DFT results

Compound  Symmetry  System  Functional  Result
LuGa<sub>2</sub>  #191  -  r²SCAN+SOC  average DOS within approximately ±0.2 eV of the Fermi level 0.325 states/eV per atom; average Fermi velocity 7.832 10⁵ m/s
Sc<sub>2</sub>Cu  #139  -  DFT-PBEsol  average DOS within approximately ±0.2 eV of the Fermi level 1.536 states/eV per atom; average Fermi velocity 1.957 10⁵ m/s; Voigt–Reuss–Hill shear modulus 35.06 GPa; Hill-averaged Young's modulus 90.84 GPa; C11 110.8 GPa; C12 57.83 GPa
Hg<sub>2</sub>SnS<sub>2</sub>Te  #139  at 4.5 gigapascals  EV93  average DOS within approximately ±0.2 eV of the Fermi level 0.277 states/eV per atom
Zr<sub>2</sub>PdNiCu<sub>2</sub>In<sub>2</sub>  #115  -  r²SCAN+rVV10  average DOS within approximately ±0.2 eV of the Fermi level 0.392 states/eV per atom
NiGeO<sub>3</sub>  #63  -  DFT-PBEsol  average DOS within approximately ±0.2 eV of the Fermi level 0.087 states/eV per atom; spin polarization near the Fermi level -99.99 %; maximum local spin moment 1.530 μ_B
In2PSb  P-4m2  -  optB88-vdW  average DOS within approximately ±0.2 eV of the Fermi level 0.401 states/eV per atom; average Fermi velocity 9.436 10⁵ m/s
Ru<sub>4</sub>RhNi  #156  at 5 gigapascals  AM05  average DOS within approximately ±0.2 eV of the Fermi level 1.016 states/eV per atom
LaSc<sub>3</sub>As<sub>4</sub>  #65  -  TM  average DOS within approximately ±0.2 eV of the Fermi level 0.129 states/eV per atom
Ti<sub>2</sub>Pt<sub>2</sub>In  #127  -  DFT (LDA)  average DOS within approximately ±0.2 eV of the Fermi level 0.833 states/eV per atom
Ni<sub>3</sub>P<sub>2</sub>  #127  at 6 gigapascals  mBEEF  average DOS within approximately ±0.2 eV of the Fermi level 0.246 states/eV per atom
Zr<sub>3</sub>S<sub>3</sub>Se<sub>2</sub>Te  #156  -  GFN1-xTB (tight binding)  average DOS within approximately ±0.2 eV of the Fermi level 0.544 states/eV per atom
Si<sub>3</sub>Ge<sub>6</sub>C  #160  +2% [0001] uniaxial strain  BEEF-vdW  average DOS within approximately ±0.2 eV of the Fermi level 0.057 states/eV per atom